DFT results

α-In$_2$Se$_3$-type Al$_2$S$_2$Se QL, atomic order S-Al-Se-Al-S (bottom first) (in a form with sixfold metals and the middle anion centred (AbCaB), on its own relaxed lattice) was studied in DFT-r2SCAN (remark: not checked against measurements), where its energy relative to the polar form equals 95.24 meV per 5-atom cell.
Within DFT (LDA), an α-In2Se3-type monolayer of In2S2Se (S-In-Se-In-S from the bottom) (in a form that is polar, but stacked as AbBaC, on the polar form's lattice) (remark: not checked against measurements) is found to have an energy relative to the polar form of 5.97 meV per 5-atom cell.